Simulation summary

[MACE-MPA-0 (machine-learned potential)] Ti3Ta2Ge3 (P63/mcm), neutral Ge vacancy, 32-atom cell, from the pure elements: ΔE_f = 3.51 eV
[vdW-DF2] AgCu4Al2 (I4/mmm): near-Fermi-level density of states (DOS, window half-width ≈ 0.2 eV) = 0.249 states/eV per atom
[PBEsol] Ba₂AgO₃ (Immm): formation energy from the elements = -1.93 eV/atom
[r2SCAN+D3(BJ)-ATM] Y₃Sb₂Te (P-3m1): formation energy from the elements = -1.52 eV/atom